Calculated properties

CuBr2 (C2/m) by rev-vdW-DF2 (remark: not checked against measurements; has imaginary modes; open d shells are described poorly without a U) => Δ_fH at T = 298 K, harmonic, referenced to Cu(s) + Br2(g) at p(Br2) = 1 bar -0.496 eV atom⁻¹
Ir(211) with adsorbed CHCHCHCCCHO by rev-vdW-DF2 => q_Bader(ads) -0.70 e, ΔΦ (after minus before adsorption) at one adsorbate per 1.09 nm² -0.97 eV, harmonic ν_max of the adsorbate 3086 cm-1
near-interface V_Si in a SiO2/Si0.75Ge0.25(001) stack (Si0.75Ge0.25 strained to Si), 2.0 Å deep in Si0.75Ge0.25, measured from interface 2, 4-fold coordinated by Si by TASK (remark: one site in one model; one charge is only metastable; a nearby site is lower; a lower state of another sort isn't counted; the defect moves or rebonds away from this site; includes a wider rearrangement of the stack; the carrier is trapped on other atoms nearby; not converged with the cell's size; the same calculation in HSE06 missed its lab check) => E_t − E_v (+1/0), Si0.75Ge0.25 -1.63 eV
hydroxylated monoclinic HfO2(-111), with 2.3 terminal OH and 2.3 bridging OH per nm², surface Hf atom (bonded to 7 O; 1.6 Å below the adsorbate-free surface's top heavy atom) beside intact adsorbed CO, coverage 0.76 per nm² by r2SCAN ΔSCF on r2SCAN+rVV10 geometries (remark: its lab check passed, but had no case like this; its calibration, in a metal, may not carry over; less sure for a transition metal in a compound) => Hf 4f7/2 core ionization energy (relative to the vacuum level of the surface with no adsorbate, calibrated using one experimental peak) 21.65 eV
Lu-doped, O-deficient anatase TiO2 (2 Lu_Ti + 1 V_O in 12 f.u.), stress-free P1 structure, lowest-energy arrangement identified by r2SCAN+rVV10 (remark: not checked against measurements) => avg. bond distance for Ti 1.922 Å, smallest nearest-neighbor distance around Ti 1.791 Å, effective coordination number of Ti 5.4, greatest distance of any Ti atom from its ideal site 0.36 Å, avg. bond distance for Lu 2.152 Å, smallest nearest-neighbor distance around Lu 2.075 Å
amorphous indium gallium oxide with an atomic In:Ga ratio of 1:1, O atom (neighbours Ga at 1.83 Å (which has 4 O), In at 2.11 Å (6 O), In at 2.12 Å (5 O); 2.74 Å from the defect) at an O vacancy holding one H (charge +1; as H on metal; the missing O was bonded to 2 In and 1 Ga; nearest metals Ga at 1.7 Å, In at 2.1 Å, In at 2.8 Å, Ga at 3.1 Å and Ga at 3.2 Å) by r²SCAN (remark: such values missed their lab check; a learned potential made the glass; the sign means little, as η is near 1) => electric quadrupole coupling constant C_Q of the O-17 nucleus -5.14 MHz, η (EFG) 0.93
amorphous InGaZnO_x (In/Ga/Zn molar ratio 1/2/1), O atom (neighbours Zn at 2.10 Å (which has 4 O), In at 2.13 Å (6 O), In at 2.17 Å (4 O), In at 2.18 Å (6 O); 3.39 Å from the defect) at an O vacancy (charge +1; the missing O was bonded to 1 In and 2 Zn; nearest metals Zn at 1.8 Å, In at 1.8 Å, Zn at 1.9 Å, Ga at 3.5 Å and Ga at 3.7 Å) by LAK on r2SCAN geometries (remark: a learned potential made the glass; this form is never the stable one in HSE06) => spin-up minus spin-down s-electron count in the atomic PAW sphere 0.007 electrons, atomic p spin population (PAW sphere) 0.059 electrons
adlayer of MoCp on Mo(321), lateral cell area: 1.11 nm² by rev-vdW-DF2 => Φ at 0.9 adsorbates per nm² 4.13 eV, q_Bader per adsorbate (average, 0.9 nm⁻²) -0.04 e, Φ at 1.8 adsorbates per nm² 3.79 eV, q_Bader per adsorbate (average, 1.8 nm⁻²) -0.16 e, Φ at 2.7 adsorbates per nm² 3.71 eV, q_Bader per adsorbate (average, 2.7 nm⁻²) -0.18 e